DFT results

Within r²SCAN+rVV10, bis(cyclopentadienyl)cobalt adsorbed on methylated amorphous SiO2 as a model for SiOCH, with 2.8 Si–CH3 nm⁻² and 1.4 OH nm⁻² (simulation cell cross-section 1.45 nm²) (remark: not checked against measurements; one patch of a glass that a learned potential made; the slab may have a lower form) is found to have an adsorption energy for molecular (undissociated) adsorption, negative if favourable of -0.69 eV.
the reaction Ti(CH3)2Cp2* → Ti(cyclo[CCHCHCHCH])(CH3)2(Cp)* + H* on Al-terminated Al3Ti(110) was studied in RPBE//rev-vdW-DF2 (remark: this method puts whole depositions too far uphill), where its surface reaction energy ΔE, each adsorbate in its own cell equals 0.57 eV.
An O atom (in C5H9O2; bonded to H and C; donating an H bond to O) of reacted acetylacetone (enol) (turned into C5H9O2 (with H from the slab, on Si)) on H-terminated Si(111) (one H per top-layer Si atom) (adsorption density 0.87 nm⁻²) was studied in PBEsol ΔSCF on r²SCAN+rVV10 geometries (remark: not checked against measurements; other products may be lower), where its core-level O 1s binding-energy shift (relative to O bonded to H and C in gaseous Hacac) equals -1.35 eV.
Within r²SCAN+rVV10//rev-vdW-DF2, CH3C(C)CHC(C)CH3* dissociation into CH3C(C)CHCCH3* and C* on Ru(0001) (remark: not checked against measurements) is found to have a surface reaction energy ΔE, each adsorbate in its own cell of 0.39 eV.
single Al atom on freestanding 1H-MoSe2 monolayer with two adjacent Se column vacancies (four Se atoms missing) was studied in rev-vdW-DF2 on r²SCAN+rVV10 geometries (remark: the same calculation in r2SCAN+rVV10 missed its lab check), where its binding energy at the global-minimum site with respect to the free atom, positive if bound equals 3.58 eV, its saddle-point energy for passing through, measured from the free-atom limit equals -3.37 eV, its most favorable site energy, adatom on the perfect sheet as reference equals -2.31 eV and its energy of the penetration transition state referenced to the adatom on the pristine sheet equals -2.11 eV.
the 180° domain wall parallel to (10-10) in Al0.574Zn0.213Hf0.213N (wurtzite, P6_3mc) (IDB* boundary (zigzag), random-alloy model with 216 sites, one configuration only) was studied in r²SCAN on r²SCAN+rVV10 geometries (remark: not checked against measurements), where its domain-wall energy equals 195 mJ/m² and its mean domain-wall motion barrier (rigid planar wall, one step) equals 285 mJ/m².
Mn at the Σ5 (001) twist boundary in face-centred cubic Rh (one solute per 0.72 nm² of boundary area) was studied in DFT-PBEsol (remark: only its sign in r2SCAN was checked against measurements), where its Rice-Wang embrittlement energy per solute atom, signed negative for embrittlers and positive for cohesion enhancers, solute at its lowest-energy site on either fracture surface equals -0.06 eV.
Within r²SCAN-D4//ωB97X-D3(BJ), the product complex of the gas-phase protolysis Rh(Me-amd)(CO)2 + HCOOH → Rh(HCOO)(CO)2 + HMe-amd (singlet; HMe-amd: N,N'-dimethylacetamidine, Me-amd: N,N'-dimethylacetamidinate) (remark: not checked against measurements) is found to have a H − H(separated reactants) at 298 K of -99.6 kJ mol⁻¹.
Within PBEsol ΔSCF on r²SCAN+rVV10 geometries, a surface Ga atom (bonded to 4 O, and to N of the adsorbate; 1.8 Å below the adsorbate-free surface's top heavy atom) beside the adsorbed product of the step OH* + aniline → NHPh* + H2O on hydroxylated β-Ga2O3(010) surface with 5.8 terminal and 5.8 bridging OH groups per nm² (adsorption density 0.73 nm⁻²) (remark: its lab check passed, but had no case like this; the product may have lower forms) is found to have a Ga 2p3/2 binding energy shift relative to the substrate peak of -0.24 eV.
Within HSE06 on r²SCAN geometries, an In atom (bonded to 6 O; 3.34 Å from the defect) at an O vacancy holding one H (charge -1; as H on metal; the missing O was bonded to 3 In and 1 Ga; nearest metals Ga at 1.6 Å, In at 2.2 Å, In at 2.4 Å, In at 2.5 Å and Ga at 3.4 Å) in amorphous In-Ga-Zn-O (In:Ga:Zn = 2:1:2) (remark: such values missed their lab check, which had only other elements; a learned potential made the glass; the structure isn't a minimum in HSE06; it may ionize in a larger cell; metals trap two of the electrons, and in HSE06 such forms are almost never as stable as charge +1) is found to have a quadrupole coupling constant C_Q of ¹¹⁵In of -67 MHz.
Within detailed balance with unit sticking on r²SCAN+rVV10//rev-vdW-DF2, cyclo[CH(SiCl3)CHCHCHCH]* on Ni/Si-terminated NiSi(111) (remark: the same calculation in rev-vdW-DF2 missed its lab check on binding energies) is found to have a log₁₀ of the desorption rate coefficient in s⁻¹ at 200 °C of -4.0, a log₁₀ of the desorption rate coefficient in s⁻¹ at 300 °C of 0.1 and a log₁₀ of the desorption rate coefficient in s⁻¹ at 400 °C of 3.0.
Within r²SCAN+rVV10, (Al, P) co-doped anatase TiO2 (1 Al_Ti + 1 P_Ti in 8 f.u.) (lowest-energy configuration found, zero stress, space group P1) (remark: not checked against measurements) is found to have a normalised weight w_O at the valence band edge of 0.95 and a proportion of the conduction band edge derived from titanium states of 0.97.